DFT results

formula  case  functional  remark  result
amorphous Si3N4 with 4.3 NH2 and 4.3 NH per nm²  reaction N-H* + Ru(EtCp)2 → N-Ru(EtCp)* + EtCpH (Ru(EtCp)2 = bis(ethylcyclopentadienyl)ruthenium) at a full inhibitor layer of butanoic acid (bound by nPrCOOH + NH2* → C4H7O2* + NH3; 4.3 per nm²), less one molecule per cell,, 1.16 nm² cell  optB88-vdW//r2SCAN+rVV10  not checked against measurements; its edge-sharing tetrahedra may be unusually reactive; one patch of a glass that a learned potential made; the separated products may be too high; the slab has a lower form  reaction energy (from the separated reactants to the separated products) 2.06 eV
amorphous Al2SiO5  reaction Al-O + HF → Al-F + H-O of one molecule with one Al-O bond, lowest found in a search over such bonds  r2SCAN on r2SCAN+rVV10 geometries  the same calculation in r2SCAN+rVV10 missed its lab check on reaction energies; a learned potential made the glass; the search is unsure in glasses with a metal; the attacked bond doesn't fully break  reaction energy (from the free gas and the empty glass, negative if favourable) -1.98 eV
clean Si(001)-2×1  reaction GeH4(g) → GeH3* + H* (dissociative adsorption) at neighbouring atoms of two dimers in one row (bare Si and bare Si), 2.36 nm² cell  rev-vdW-DF2//r2SCAN+rVV10  not checked against measurements; other bonds change too; the product isn't quite the equation's  reaction energy (from the separated reactants to the product) -1.62 eV
the reaction Ru(acac)* → Ru* + acac* on Ru(0001)  acac: acetylacetonate  optB88-vdW//rev-vdW-DF2  this method puts whole depositions too far uphill  reaction energy (each species adsorbed separately) -0.07 eV
CHNC(CH₃)NC(a) → CNC(CH₃)NC(a) + H(a) on the Ni(111) facet  -  r2SCAN+rVV10//rev-vdW-DF2  not checked against measurements  reaction energy (each species adsorbed separately) -0.70 eV
elementary step IrCl₃* + Si* → IrCl₂* + SiCl* on Ir(111)  -  rev-vdW-DF2  this method puts whole depositions too far uphill; a bond is so stretched that an adsorbate may be little more than its pieces  reaction energy (each species adsorbed separately) -0.80 eV
cleavage of CH₂NH₂* into CH₂* and NH₂* on δ-Ni₂Si(100) terminated by Ni (axis convention b < a < c)  -  optB88-vdW//rev-vdW-DF2  not checked against measurements  reaction energy (each species adsorbed separately) -0.23 eV
clean (1̄11) facet of m-ZrO₂  etch step SF6(g) → F (on 1 Zr) + F (on 2 Zr) + SF4 (on 1 Zr), where the SF4 is held only through its F, with no bond from its S to the surface (SF6 breaking its S-F bond), simulation cell with a 1.33 nm² cross-section parallel to the surface  HSE06-D3(BJ)//r2SCAN+rVV10  not checked against measurements; the path was followed in a higher electronic state  reaction energy (from the separated reactants to the product) 0.16 eV
the reaction Rh(CH2CHCH2)2* → Rh(CH2CHCH2)* + CH2CHCH2* on Rh(211)  -  rev-vdW-DF2  this method puts whole depositions too far uphill  reaction energy (each species adsorbed separately) -0.56 eV
Mo(HF)(NH)F_ads → Mo(NH)F_ads + HF_ads on Mo₂N(001) (β phase, Mo/N surface termination)  -  rev-vdW-DF2  this method puts whole depositions too far uphill  reaction energy (each species adsorbed separately) -0.07 eV
CH₃I* dissociation to CH₃* + I* on the IrAl(110) surface exposing both Al and Ir  -  optB88-vdW//rev-vdW-DF2  not checked against measurements  reaction energy (each species adsorbed separately) -1.08 eV
amorphous SiO2 with 4.1 F per nm²  etch step (*O)2SiF2 + HF(g) + HF(g) → (*O)SiF3 + *OH + HF(g) (HF breaking the Si-O back bond, with a second HF as the proton's relay), at the Si that starts bonded to F at 1.56, F at 1.58, O at 1.60 and O at 1.61 Å, whose 1.61 Å bond breaks, 1.45 nm² cell  r2SCAN+rVV10  not checked against measurements; one patch of a glass that a learned potential made; one site of one small amorphous model; the surface is metastable, as it has a lower form  reaction energy (from the separated reactants to the separated products) -0.39 eV; reaction energy (from the separated reactants to the adsorbed products, before desorption) -0.90 eV; desorption energy of the gaseous product 0.51 eV